{"compound": "NaHfPO₅", "space_group": "C2/c, no. 15", "method": "r2SCAN", "remark": "doubtful", "hole effective mass (harmonic mean over directions) [m_0]": 0.904}
{"compound": "C7H6N2", "space_group": "P21", "system": "at 1.5 GPa", "method": "r2SCAN+D3(BJ)", "remark": "doubtful", "hole effective mass (harmonic mean over directions) [m_0]": 4.988}
{"compound": "Rb₂SbSeCl₅", "space_group": "I4mm, no. 107", "method": "r2SCAN", "remark": "doubtful: the gap is so narrow that the bands may be inverted", "hole effective mass (harmonic mean over directions) [m_0]": 0.802}
{"compound": "Se₃Te₂", "space_group": "Cc, no. 9", "method": "MS-PBEl", "hole effective mass (harmonic mean over directions) [m_0]": 0.795}
{"compound": "Rb2InGaAs2O", "space_group": "Cm", "system": "at 1 GPa", "method": "r2SCAN-L", "remark": "doubtful", "hole effective mass (harmonic mean over directions) [m_0]": 0.416}
{"compound": "C₁₀H₁₀F₆ClN₂P", "space_group": "C2/m, no. 12", "system": "+3% [100]/[010] shear strain", "method": "rVV10", "remark": "doubtful", "hole effective mass (harmonic mean over directions) [m_0]": 6.327}
{"compound": "MgGeO₃ ilmenite", "system": "-1% uniaxial deformation along [11̄00]", "method": "optPBE-vdW", "remark": "doubtful", "hole effective mass (harmonic mean over directions) [m_0]": 1.793}
{"compound": "C₄H₄O₂", "space_group": "P2₁, no. 4", "system": "under an applied pressure of 0.5 GPa", "method": "LDA", "remark": "doubtful", "hole effective mass (harmonic mean over directions) [m_0]": 2.701}